{"compound": "MnVSe4", "space_group": "C2/m, monoclinic", "method": "HSE06", "computed VBM–CBM gap [eV]": 0.00}
{"compound": "La2NiPt4Si3", "space_group": "P-4m2", "method": "r2SCAN", "computed VBM–CBM gap [eV]": 0.00}